Calculated properties

Measurements on ZnS (P63mc) find a = 3.82, c = 18.71 Å (6H). With PBE, we obtain for 6H-ZnS (P6_3mc) a lattice constant a of 3.845 Å and a c of 18.86 Å. In experiments on NiSi (B31 (MnP type), Pnma), the density is 5.86 g/cm³. Calculations on ε-FeSi-type NiSi with PBEsol yield a lattice constant a of 4.468 Å, a crystallographic density D_x of 6.462 g cm⁻³, a ⟨d_NN⟩ of 2.342 Å and a shortest nearest-neighbor distance of 2.342 Å. With PBEsol, we obtain for the O_N defect (next to 3 Sc and 3 Y) in YSc2N3 (P-3m1) (1/12 substitution) a lattice constant a of 3.247 Å, a c of 7.953 Å, an avg. dopant–NN distance (6 neighbors) of 2.343 Å and a volumetric strain based on volume per atom of -0.553 %. With PBE, we obtain for GeSc2Te4 (I-4m2) a lattice constant a of 5.902 Å, a c of 11.72 Å, a crystallographic density D_x of 5.474 g cm⁻³, a ⟨d_NN⟩ of 2.910 Å and a shortest nearest-neighbor distance of 2.881 Å. Calculations on the Ni_Co defect in CoFe (P-3m1) (5.56% Ni doping, +1.5% biaxial strain in the (0001) plane) with PBEsol (remark: not the ground state; doubtful) yield a lattice constant a of 2.485 Å and an avg. dopant–NN distance (12 neighbors) of 2.458 Å. Calculations on Sb substituting for Nb (site 2 of 2) in Nb2FeNiS2 (Pm) (25% Sb) with PBE (remark: doubtful) yield a lattice constant a of 4.687 Å, a unit-cell edge length b of 3.637 Å, a c of 5.353 Å, an avg. dopant–NN distance (8 neighbors) of 2.848 Å and a volumetric strain based on volume per atom of 2.002 %. Calculations on the Sn_In defect in Au3In (Pmmn) (25% Sn doping) with r²SCAN yield a lattice constant a of 4.737 Å, a unit-cell edge length b of 6.062 Å, a c of 5.172 Å, an avg. dopant–NN distance (12 neighbors) of 2.989 Å and a volumetric strain based on volume per atom of 0.621 %. With PBE, we obtain for the N_C defect in Nb2C (P-3m1) (1/9 substitution) a lattice constant a of 3.133 Å, a c of 4.975 Å, an avg. dopant–NN distance (6 neighbors) of 2.193 Å and a volumetric strain based on volume per atom of -0.303 %.